* 2H-SnS2 (space group P-3m1, no. 164), temperature: 600, doping: 20: scattering in proportion to the density of states in r²SCAN with spin-orbit coupling S (n-type, 10²⁰ cm⁻³, 600 K, τ ∝ 1/DOS) -220 μV/K, S (p = 10²⁰ cm⁻³, T = 600 K, τ⁻¹ ∝ DOS) 320 μV/K
* Li2CuTaSe4 (space group P-42m, no. 111), temperature: 600, doping: 20: scattering in proportion to the density of states in r²SCAN with spin-orbit coupling S (n-type, 10²⁰ cm⁻³, 600 K, τ ∝ 1/DOS) -148 μV/K, S (p = 10²⁰ cm⁻³, T = 600 K, τ⁻¹ ∝ DOS) 304 μV/K
* SrBeAsH (space group P4/nmm, no. 129): scattering in proportion to the density of states in r²SCAN with spin-orbit coupling S (n-type, 10²⁰ cm⁻³, 600 K, τ ∝ 1/DOS) -77 μV/K, S (p = 10²⁰ cm⁻³, T = 600 K, τ⁻¹ ∝ DOS) 183 μV/K
* SrMgBiH (space group P3m1), temperature: 600, doping: 20: scattering in proportion to the density of states in r²SCAN with spin-orbit coupling S (n-type, 10²⁰ cm⁻³, 600 K, τ ∝ 1/DOS) -153 μV/K, S (p = 10²⁰ cm⁻³, T = 600 K, τ⁻¹ ∝ DOS) 108 μV/K
* PbTe (space group P6_3/mmc, no. 194), temperature: 600, bands: hse06, doping: 20: Boltzmann transport with scattering in proportion to the density of states (r²SCAN's bands fitted to HSE06's, with spin-orbit coupling) S (n-type, 10²⁰ cm⁻³, 600 K, τ ∝ 1/DOS) -12 μV/K, S (p = 10²⁰ cm⁻³, T = 600 K, τ⁻¹ ∝ DOS) -53 μV/K
* SrMg3Sb2H2 (space group P-3m1, no. 164), temperature: 600, doping: 20: scattering in proportion to the density of states in r²SCAN with spin-orbit coupling S (n-type, 10²⁰ cm⁻³, 600 K, τ ∝ 1/DOS) -80 μV/K, S (p = 10²⁰ cm⁻³, T = 600 K, τ⁻¹ ∝ DOS) 104 μV/K
* K3Au3Sb2 (space group R-3m, no. 166), temperature: 600, bands: hse06, doping: 20: Boltzmann transport with scattering in proportion to the density of states (r²SCAN's bands fitted to HSE06's, with spin-orbit coupling) S (n-type, 10²⁰ cm⁻³, 600 K, τ ∝ 1/DOS) -66 μV/K, S (p = 10²⁰ cm⁻³, T = 600 K, τ⁻¹ ∝ DOS) 78 μV/K
* ordered Na0.25Li0.75H (space group Cmmm, no. 65), temperature: 600, bands: hse06, doping: 20: Boltzmann transport with scattering in proportion to the density of states (r²SCAN's bands fitted to HSE06's, with spin-orbit coupling) S (n-type, 10²⁰ cm⁻³, 600 K, τ ∝ 1/DOS) -120 μV/K, S (p = 10²⁰ cm⁻³, T = 600 K, τ⁻¹ ∝ DOS) 311 μV/K
* GaGeTe (space group R-3m), temperature: 600, doping: 20: scattering in proportion to the density of states in PBEsol with spin-orbit coupling S (n-type, 10²⁰ cm⁻³, 600 K, τ ∝ 1/DOS) 1 μV/K, S (p = 10²⁰ cm⁻³, T = 600 K, τ⁻¹ ∝ DOS) 30 μV/K
* ZrCl3 (space group C2/m), temperature: 600, bands: hse06, doping: 20: Boltzmann transport with scattering in proportion to the density of states (r²SCAN's bands fitted to HSE06's, with spin-orbit coupling) S (n-type, 10²⁰ cm⁻³, 600 K, τ ∝ 1/DOS) -297 μV/K, S (p = 10²⁰ cm⁻³, T = 600 K, τ⁻¹ ∝ DOS) 282 μV/K
* LuCuTe2 (space group P3m1, no. 156), temperature: 600, bands: hse06, doping: 20: Boltzmann transport with scattering in proportion to the density of states (r²SCAN's bands fitted to HSE06's, with spin-orbit coupling) S (n-type, 10²⁰ cm⁻³, 600 K, τ ∝ 1/DOS) -292 μV/K, S (p = 10²⁰ cm⁻³, T = 600 K, τ⁻¹ ∝ DOS) 70 μV/K